Calculated properties

zinc-blende SiC, substitutional chlorine on the carbon site, charge +2, 1 unpaired electron, no free-carrier scattering, 1e20 defects/cm³ | HSE06 (partly with r²SCAN force constants) + T-matrix and Boltzmann transport (remark: the same calculation in r2SCAN missed its lab check on dopants that give free carriers; the defect's scattering is probably a little low; leaves out scattering by the defect's spin or reorientation; may not be converged in the phonon mesh; from a small supercell, whose images affect the defect strongly) | reduction in lattice thermal conductivity at 300 K: 53 % | additional thermal resistivity at 300 K: 2.1 m K/kW
all-amorphous Al2O3-on-InGa3Zn2O8 stack, Al atom (bonded to 1 H at 1.64 Å and 3 O at 1.72 to 1.78 Å; bonded to the added H; 1.8 Å into the amorphous Al2O3 from the interface) at an O vacancy with added 2 H (charge +2; 0.1 Å into the amorphous Al2O3 from the interface) in a stack | HSE06 ΔSCF (remark: atoms' shifts narrowly missed their lab check; one small model of the interface; includes a wider rearrangement of the stack; the frozen core made Al's shifts 12% off in test molecules) | XPS binding-energy shift of Al 2p from the same atom's defect-free value: 0.78 eV
W (space group No. 229), periodically ordered alloy containing 1 Os_W per 16 W lattice sites, neutral W15Os cell of symmetry Pm-3m | r²SCAN | mean lattice parameter ⟨a⟩ (host-cell basis): 3.160 Å
Ta2N (space group P-3m1), free-standing 1.78 nm thick (10-10) film, 20 atomic layers, both faces Ta-terminated and cut 0.89 Å above the next Ta layer, 300 K, current along [0001] | PBEsol on rescaled r²SCAN geometries (remark: not checked against measurements; functionals differ widely on its moments) | ballistic conductance per unit width for a Fermi level shift of -0.2 eV: 14.9 G₀/nm | ballistic conductance per unit width for a Fermi level shift of -0.1 eV: 15.6 G₀/nm | ballistic conductance per unit width for a Fermi level shift of +0.1 eV: 15.8 G₀/nm | ballistic conductance per unit width for a Fermi level shift of +0.2 eV: 15.3 G₀/nm
SiCl3OCH(CH3)2* → CH3CH(CH3)O* + SiCl3* on the Si/Ti-terminated C54-TiSi2(131) surface, indexed with a < b < c | RPBE//rev-vdW-DF2 (remark: not checked against measurements) | reaction energy with each species adsorbed separately: -1.91 eV
polar orthorhombic (Pca21) HfO2 with Sr on 6.25% of the cation sites and compensating vacancies on 3.12% of the O sites, clamped to the polar phase's (001) plane at +2% biaxial strain, in its own lowest orientation, one quasi-random Hf30Sr2O62 cell | r²SCAN (remark: not checked against measurements) | smallest of the three pseudocubic lattice parameters: 4.994 Å | middle pseudocubic lattice parameter: 5.136 Å | max(a_pc, b_pc, c_pc): 5.379 Å
gas-phase dissociation B(iPr)3 → B(iPr)2 + iPr | B2GP-PLYP-D3(BJ)//ωB97X-D3(BJ) (remark: not checked against measurements) | 0 K bond dissociation energy: 4.01 eV
second intermediate in the aqueous cleavage of the Ge-Ge bond of Ge(OGeH3)2(GeH3)-GeH3 (a cluster model of germanium under its native oxide) by HF2⁻, 3 further explicit waters, etchant at 1 mol/L, direct path with no adduct; at this point: with the bond broken and a new group on the center | ωB97M-V/SMD//B3LYP-D4 | intrinsic atomic orbital (IAO) charge on the Ge center: 1.37 e | intrinsic atomic orbital (IAO) charge of the departing germanium: -0.34 e
otherwise hydrogen-terminated Ge(001) 2x1 surface, reaction GeH3CH3(g) → GeH2CH3* + H* (dissociative adsorption) at the two atoms of one dimer (bare Ge and bare Ge), 2.56 nm² cell | HSE06-D3(BJ)//r²SCAN+rVV10 with a ωB97M-V cluster correction (remark: not checked against measurements) | ΔE_ads before reaction (negative if bound): -0.60 eV | reaction energy ΔE, separated reactants → product: -1.99 eV
GeSe (amorphous), reaction Ge-Se + HF → Ge-F + H-Se of one molecule with one Ge-Se bond, at one 2.4 Å bond picked as typical, with the attacked Ge bonded to 2 Se and 2 Ge, and the leaving Se to 2 Ge at an angle of 96° to the bond, in the product | r²SCAN+rVV10 (remark: a learned potential made the glass; the attacked bond doesn't fully break) | Bader charge on the attacked Ge atom: 0.87 e | partial charge (Bader) on the leaving Se: -0.26 e | Bader charge q of the F from the incoming molecule: -0.77 e | net atomic charge of the transferred H from Bader analysis: 0.07 e
zircon (ZrSiO4), silicon vacancy defect, net spin 0 μB at charge -2 and 1 μB at charge -3, in a metastable form at charge -3 | r²SCAN (remark: one charge is never the lowest (negative U)) | ΔQ in the one-dimensional configuration coordinate diagram (-2/-3): 2.31 amu^½ Å | maximum atomic displacement between charge states -2 and -3: 0.15 Å
YAG (Al5Y3O12) (space group No. 230), substitutional vanadium on the yttrium site | r²SCAN | no. of unpaired e⁻ (charge +2): 0.0 | no. of unpaired e⁻ (charge +1): 1 | no. of unpaired e⁻ (charge 0): 2 | no. of unpaired e⁻ (charge -1): 3 | V local moment for q = +1 (PAW sphere): 1.10 μ_B | V local moment for q = 0 (PAW sphere): 1.89 μ_B
dissociation of adsorbed N2H4 into adsorbed NH2NH and H on N(CH3)2-precovered Mo(321) (3.6 N(CH3)2 per nm²), 1.11 nm² cell | r²SCAN+rVV10//rev-vdW-DF2 (remark: not checked against measurements) | reaction energy with each species adsorbed separately: -1.62 eV
amorphous mixed oxide of indium, gallium and zinc in the atomic proportions 1:4:1, In atom (bonded to 5 O and 1 H; to 6 O without the defect; 2.00 Å from the defect) at an O vacancy holding one H (charge -1; as H on metal; the missing O was bonded to 1 In, 1 Ga and 2 Zn; nearest metals Zn at 1.9 Å, Zn at 2.0 Å, Ga at 2.2 Å, In at 2.2 Å and Ga at 3.4 Å) | HSE06 on r²SCAN geometries (remark: such values missed their lab check, which had only other elements; a learned potential made the glass; metals trap two of the electrons, and in HSE06 such forms are almost never as stable as charge +1; includes a lasting rearrangement of the glass) | ¹¹⁵In C_Q: 261 MHz
wurtzite CdSe (space group No. 186), substitutional nickel on the cadmium site | r²SCAN+rVV10 | minimum Ni–Se interatomic distance in charge state 0: 2.41 Å | Ni dopant offset from the lattice site at q = 0: 0.11 Å
F dopant at the O site of amorphous In-Ga-O with cation ratio In:Ga = 1:5, at an O site originally bonded to Ga at 1.84 Å, Ga at 1.87 Å, In at 2.09 Å | HSE06 (remark: a learned potential made the glass; not checked against measurements; one site in one model; one of its charges may have a lower form; includes a lasting rearrangement of the glass) | transition level ε(-/+) measured down from the CBM: -0.58 eV